Calculated properties

We ran vdW-DF-cx on neutral Al(La) in orthorhombic LaIrAl (Pnma) (supercell size: 24 atoms) and found that its density of states N(E) averaged over approximately EF ± 0.4 eV is 0.577 states/eV per atom. When Hf(Sc) (11-fold site) in trigonal Sc6RuTe2 (P31m) (sublattice concentration 1/18) is calculated with r2SCAN+SOC, the density of states N(E) averaged over approximately EF ± 0.4 eV is 0.842 states/eV per atom. We ran HISS on neutral v(Zn) (10-fold site) in monoclinic Sc2PdZn5 (P2_1/m) (supercell size: 32 atoms) and found that its density of states N(E) averaged over approximately EF ± 0.4 eV is 0.381 states/eV per atom. When Cd(Zn) (6-fold site) in hexagonal SrZn2 (P6_3/mmc) (sublattice concentration 1/24) is calculated with DFT (r2SCAN), the density of states N(E) averaged over approximately EF ± 0.4 eV is 0.488 states/eV per atom. We ran DFT (LDA) on half-Heusler NiMnSb (F-43m) and found that its density of states N(E) averaged over approximately EF ± 0.4 eV is 0.319 states/eV per atom, its spin polarization near EF is 62.37 % and its largest atomic spin magnetic moment is 3.732 μ_B. Experiment gives it an ordered moment of 3.85 μB (half-Heusler, for Mn, spin moment only, XMCD sum rules). When a neutral Ti vacancy (15-fold site) in Ti3AlC (Cmcm) (30-atom cell) is calculated with DFT (LDA), the density of states N(E) averaged over approximately EF ± 0.4 eV is 0.790 states/eV per atom. We ran DFT (r2SCAN) on orthorhombic Ti2CoNi (Amm2) and found that its density of states N(E) averaged over approximately EF ± 0.4 eV is 0.754 states/eV per atom. When neutral v(Te) (site 1 of 3) in trigonal TaW3Se5Te3 (P3m1) (supercell size: 48 atoms) is calculated with rev-vdW-DF2 (remark: doubtful: the cells may differ in a second way, such as a distortion that only some of them made, so their differences needn't come from the stated change), the density of states N(E) averaged over approximately EF ± 0.4 eV is 0.313 states/eV per atom. When In3Al2As5 (C2/m) is calculated with v2-sregTM, the density of states N(E) averaged over approximately EF ± 0.4 eV is 0.440 states/eV per atom. We ran SOGGA on neutral Ru(Si) in tetragonal Sc3Ru4Si (P4/mmm) (supercell size: 32 atoms) and found that its density of states N(E) averaged over approximately EF ± 0.4 eV is 0.847 states/eV per atom. When tetragonal MgSc4Ag5 (P4/mmm) is calculated with DFT-PBEsol, the density of states N(E) averaged over approximately EF ± 0.4 eV is 0.872 states/eV per atom. When MoPd6Al (P4/mmm) is calculated with DFT-PBEsol, the density of states N(E) averaged over approximately EF ± 0.4 eV is 0.693 states/eV per atom, the spin polarization near EF is 11.00 % and the largest atomic spin magnetic moment is 0.369 μ_B. When monoclinic YGe (C2/c) is calculated with DFT (r2SCAN), the density of states N(E) averaged over approximately EF ± 0.4 eV is 0.565 states/eV per atom. When cubic NbVW2 (F-43m) is calculated with r2SCAN+SOC, the density of states N(E) averaged over approximately EF ± 0.4 eV is 0.865 states/eV per atom. When Hf(Ca) in trigonal ordered Ba0.5Ca0.5PtGa (P-3m1) (sublattice concentration 1/4) is calculated with DFT-PBEsol, the density of states N(E) averaged over approximately EF ± 0.4 eV is 0.616 states/eV per atom. We ran HSE06+D3(BJ) on La substituting for Hf (site 4 of 4) in Hf4TaSe5Te5 (P3m1) (1 in 12) and found that its density of states N(E) averaged over approximately EF ± 0.4 eV is 0.227 states/eV per atom.